Simulation summary

## Al5AsP4 (No. 82)
HLE16 results
remark: doubtful
electron effective mass: 0.42 electron masses

## As2PbRb2 (No. 72)
PBEsol results
electron effective mass: 0.14 electron masses

## Ca2CdTe5Zn2 (No. 119)
r2SCAN+D4 results
electron effective mass: 0.19 electron masses

## Cl6InK2Tl3 (No. 5)
r2SCAN+SOC results
remark: doubtful
electron effective mass: 0.60 electron masses

## Cd2Mg2SeTe3 (No. 38)
PBEsol results
electron effective mass: 0.12 electron masses

## Ba2NbO6Sb (No. 12)
SCAN+rVV10 results
remark: doubtful
electron effective mass: 0.49 electron masses

## InGa2AlO6 (R-3)
r2SCAN results
electron effective mass: 0.29 electron masses

## Cs3F4Tl (No. 160)
optB88-vdW results
electron effective mass: 0.63 electron masses

## Cd2MgO6Zn3 (No. 156)
r2SCAN+D3(BJ)-ATM results
electron effective mass: 0.16 electron masses

## BrCaO6Rh (No. 149)
rMGGAC results
electron effective mass: 1.48 electron masses

## Ga5In3N8 (No. 156)
PBEsol results
electron effective mass: 0.07 electron masses

## Na3S2Se2V (No. 42)
PBEsol results
electron effective mass: 0.86 electron masses

## HfO8Zr3 (No. 1)
vdW-DF results
electron effective mass: 1.56 electron masses

## AuRbS2Zn (No. 67)
vdW-DF-C09 results
electron effective mass: 0.37 electron masses

## Al3As2GaSb2 (No. 25)
LDA results
remark: doubtful
electron effective mass: 0.15 electron masses

## SSe3Si2 (No. 4)
rVV10 results
electron effective mass: 0.59 electron masses

## MnRhSiTi (No. 216)
PBEsol+SOC results
electron effective mass: 0.57 electron masses

## GaIBr (C2/m)
TM results
electron effective mass: 0.32 electron masses

## AgZnAlS3 (Cm)
rev-vdW-DF2 results
electron effective mass: 0.19 electron masses

## InLiP (No. 164)
PBEsol results
electron effective mass: 0.35 electron masses

## At8CdMg3 (No. 121)
LDA results
electron effective mass: 0.15 electron masses

## BrCa2N (No. 160)
GLLB-SC results
electron effective mass: 0.33 electron masses

## Mg4OTe3 (R3m)
N12 results
electron effective mass: 0.20 electron masses

## Sr2SiN2F2 (P-3m1)
TASK results
electron effective mass: 0.82 electron masses

## HgMgTe4Zn2 (No. 115)
r2SCAN results
electron effective mass: 0.11 electron masses

## Ca2MgCrO6 (I4/m)
PBEsol results
electron effective mass: 1.03 electron masses

## Cu2GaInO4 (No. 58)
LDA results
electron effective mass: 0.49 electron masses

## Cd4ZnSe5 (I-4m2)
LDA results
electron effective mass: 0.05 electron masses

## Se3TeZn4 (No. 8)
PBEsol+D3 results
electron effective mass: 0.11 electron masses

## CsRbSe (P4/nmm)
MS-B86bl results
electron effective mass: 0.32 electron masses

## NaLiH4O2BrI (Pm)
r2SCAN results
electron effective mass: 0.37 electron masses

## HgMn3Se3Te (No. 156)
mTASK results
remark: not the ground state
electron effective mass: 0.13 electron masses